DFT results

- luzonite-type In0.75Ga0.25As (P-43m): r2SCAN+D3(BJ) (remark: doubtful: it includes the strain energy of another functional's geometry) formation energy -0.4 eV/atom
- RhNiAl2 (P4/mmm), (110) surface plane, slab thickness = 4.1 Å: r²SCAN surface energy γ 1.9 J/m²
- ordered TiSi0.5Ge0.5 (C2/m), (010) surface plane, slab thickness = 5.5 Å: GGA-PBE workfunction 4.1 eV
- Hf2TiSiO8 (I-4m2): PBE+U (remark: doubtful: it includes the strain energy of another functional's geometry) formation energy referenced to the I41/amd phases of HfSiO4 and HfTiO4 9.892 meV/atom
- AuAg (P-6m2), neutral Au interstitial, 36-atom cell, Ag-rich: GGA-PBE (remark: doubtful) ΔE_f 3.4 eV
- zinc-blende GaSb (F-43m): PBE+D3(BJ) B_0 50 GPa [measured: bulk modulus = 56 GPa (polycrystal, 298 K)]
- ordered ZnS0.8Se0.2 (R3m): Stillinger-Weber (force field) B_0 83 GPa
- diamond-cubic Ge, (111) surface plane, 16.4 Å slab, dangling bonds saturated with H: GGA-PBEsol valence band maximum below the vacuum level 4.4 eV
- Zr4Co7Si6 (Im-3m), neutral Si-on-Co antisite (6-fold site), 34-atom cell, from the pure elements: SCAN (remark: doubtful: it includes the strain energy of another functional's geometry) ΔE_f 3.0 eV
- GaSe, neutral Ga vacancy in a sheet, 36-atom host supercell: PBE+D3 (remark: doubtful) cell spin magnetic moment 0.433 Bohr magnetons, highest spin moment of any atom 0.019 Bohr magnetons
- ordered In0.2Al0.8Sb (R3m): PET-OMat-S (machine-learned potential) lowest optical phonon frequency at Γ (imaginary shown as negative) 29.27 cm-1
- NiAl3 (R-3m): GGA-PBE (remark: doubtful) average v_F 5.920 10⁵ m/s
- RhAl, (110) film, about 8 Å thick: GGA-PBEsol density of states within about 0.2 eV of the Fermi energy 0.425 states/eV per atom
- high-pressure rhombohedral KO3Cl: GGA-PBEsol max. Γ phonon freq. (computed cell) 952.8 cm-1
- RuZnB4 (Pmm2): GGA-PBE volume 9 Å³ per atom
- In3Al2GaN6 (P31m): LDA ρ_calc 6.014 g/cm³, mean NN distance 1.944 Å, cell parameter a 5.700 Å, lattice constant c 5.418 Å, average distance from Al to its 4 nearest neighbors 1.933 Å, average distance from Ga to its 4 nearest neighbors 1.995 Å
- Ag3TeS3Cl (R3m): GGA-PBE formation energy -0.2 eV/atom
- Fe2B (I4/mcm), Mn atom occupying a Fe lattice site, 25% Mn substitution: GGA-PBE density of states within about 0.4 eV of the Fermi energy 0.940 states/eV per atom, spin polarization near E_F 8.05 %, cell spin magnetic moment 5.531 Bohr magnetons, highest spin moment of any atom 1.687 Bohr magnetons
- LiOH, neutral H vacancy in a sheet, 24-atom cell: GGA-PBE (remark: doubtful) valence band maximum below the vacuum level 5.4 eV
- ordered PbTe0.25S0.75 (Pm-3m): r²SCAN (remark: doubtful: the cell and its end members may not have kept one structure) formation energy referenced to the Fm-3m phases of PbS and PbTe 78.50 meV/atom
- ordered Sn0.75Si0.25S2 (C2/m), atomically thin sheet, layer number N = 1: LDA E_vac − E_CBM 5.7 eV
- WZ InP, (10-10) surface plane, slab thickness = 10.7 Å: LDA mean NN distance 2.481 Å, height difference between the highest and lowest nuclei in the film 8.825 Å, shortest interatomic distance d_min 2.423 Å
- W3Ge2Si4 (Fmm2), (010) surface, 20.8 Å film: GGA-PBE surface energy γ 1.9 J/m²
- SnCuO2 (P4mm), atomically thin sheet, layer number N = 1: PBE+D3(BJ) formation energy -0.7 eV/atom